Computed values

We ran DD-r²SCAN on Mg on Si's site next to P on Si's site in beta-Si3N4 (space group P63/m) (in its lowest form at each charge) (remark: not checked against measurements) and found that its acceptor level (0/1-) above E_v is 1.49 eV, its pressure coefficient of the (0/-1) transition level relative to the valence band maximum is -1 meV/GPa and its d[E_C − ε(0/-1)]/dP is 15 meV/GPa.
When V_Al–3H complex near the interface of a-Al2O3 on a-InGaZnO4 (depth in a-Al2O3 = 1.8 Å, relative to interface 1) is calculated with DFT (r2SCAN) (remark: one site in one model; includes a wider rearrangement of the stack; not checked against measurements), the E_b relative to 3 free H atoms (positive if bound), E_F at midgap of a-InGaZnO4 is 13.86 eV and the E_bind(3 H) referenced to free atoms, positive for binding, at E_F = E_C of a-InGaZnO4 is 11.59 eV.
We ran DFT (r2SCAN) on diffusion of the pair of substitutional Ag and a vacancy on Si sites along the (114)[1-10] symmetric tilt grain boundary in C11b WSi2 (remark: not checked against measurements; may be too low, as the bulk's cell is small) and found that its E_seg relative to the same defect in bulk WSi2 (negative = bound) is -4.03 eV.
We ran RPBE//rev-vdW-DF2 on N2O adsorbed on (111)-oriented rhodium after prior adsorption of 1.9 C₅H₅ groups per nm² (slab cell with a surface area of 1.57 nm²) (remark: the same calculation in rev-vdW-DF2 missed its lab check on clean surfaces) and found that its adsorption energy, with more negative values meaning stronger binding is 0.12 eV.
We ran HSE06 ΔSCF on r²SCAN geometries on C on O's site next to interstitial Cu in monoclinic HfO2 (space group P21/c) (charge -1, on the O site with 4 Hf at 2.14 to 2.25 Å, atom: C with 1 Cu at 1.92 Å and 4 Hf at 2.13 to 2.22 Å, part of the defect) (remark: such values missed their lab check) and found that its C 1s core-level binding energy shift relative to interstitial C in charge state +4 is -11.62 eV.
We ran r²SCAN+rVV10 on Sr-doped monoclinic HfO2 (P21/c) with 3.12% of cation sites doped, charge-compensating O vacancies on 1.56% of O sites and uncompensated O vacancies on a further 1.56% (fully relaxed, single Hf31SrO62 SQS) (remark: not checked against measurements) and found that its computed electronic band gap (counting any defect levels) is 1.34 eV.
We ran HSE06-D3(BJ)//r²SCAN+rVV10 on the reaction O-GaEt2* + H → O-GaEt(CH2CH2)* + H2 (hydrogen abstraction by a radical; following O-H* + GaEt3 → O-GaEt2* + C2H6; the grafted Ga is bonded to one O and one OH of the surface) on SiO2(101) (α-cristobalite, 4.9 single silanols/nm²) (A_cell = 1.63 nm²) (remark: not checked against measurements) and found that its reaction energy with reactants and products at infinite separation is -0.19 eV, its ΔE (separated reactants → adsorbed products, before desorption) is -0.22 eV and its E_des of the gas-phase product is 0.04 eV.
When an O atom (bonded to 3 Ga; 2.50 Å from the defect) (the higher in shift of 2 such) at an O vacancy holding two H (charge +2; as one H on metal and a hydroxyl; the missing O was bonded to 3 Ga; nearest metals Ga at 1.8 Å, Ga at 2.0 Å, Ga at 2.2 Å, Ga at 3.1 Å and Zn at 3.6 Å) in amorphous Ga-Zn mixed oxide with a molar Ga-to-Zn ratio of 5:1 is calculated with DFT (r2SCAN) (remark: not checked against measurements; a learned potential made the glass; without the cell's charged background, about 0.2 eV higher per unit of positive charge; with the core hole its sign may differ), the initial-state oxygen 1s core-electron binding energy minus its mean value in the film without defects is 0.18 eV and the initial-state O 1s core-level shift (CLS) from the same atom's binding energy in the pristine structure is 0.25 eV.
When Sb on Ga's site in zinc-blende GaSb (space group F-43m) (net spin 0 μB at charge +2 and 1 μB at charge +1) is calculated with DD-r²SCAN (remark: such values missed their lab check), the photon energy of vertical emission on electron capture at charge +2, if radiative is 0.33 eV, the Franck-Condon photoionization energy for electron release from charge +1 is 0.51 eV, the vertical emission energy for radiative capture of a hole by the defect in charge state +1 is 0.20 eV and the Franck-Condon photoionization energy for hole release from charge +2 is 0.37 eV.
We ran r²SCAN+rVV10 on the reaction Si-O + CH3OH → Si-OCH3 + H-O of one molecule with one Si-O bond in phosphosilicate glass (P/Si molar ratio 0.125, simulated as Si32P4O74) (one 1.61 Å bond taken as typical, in a 132° Si–O–Si linkage with 4 O on the attacked Si and 2 Si on the leaving-group O, once the product has formed) (remark: the glass is a bond-switching model) and found that its Si–O distance (attacked atom to leaving atom) is 2.99 Å, its distance between the attacked Si and the O of the molecule is 1.62 Å, its d(O_molecule–H_transferred) is 3.24 Å and its distance between the leaving-group oxygen and the transferring hydrogen is 0.97 Å.
We ran hybrid DFT (HSE06) on V_O near the a-SiO2/β-Ga2O3(010) interface (5.3 Å into β-Ga2O3 from interface 1, site bonded to 3 Ga) (remark: one site in one model; this method missed its lab check) and found that its isotropic Ga-69 hyperfine coupling constant of the atom with the largest spin density, charge state +1 is 2102.7 MHz.
When one oxygen atom introduced into the amorphous Mo36Si18N46 structure (in a single cell, at the maximum saddle of the easiest endless path, nearby Si 1.77, Mo 2.04, Mo 2.14, Mo 2.37, Mo 2.51, Mo 2.61 Å, excluding zero-point vibrations) is calculated with DFT (r2SCAN) (remark: not checked against measurements; a most stable site has a host atom moved to another place, and a lower one may have been missed; for H in metallic glasses such barriers are mostly above the measured ones; a learned potential made the glass), the E_a for diffusion is 3.34 eV.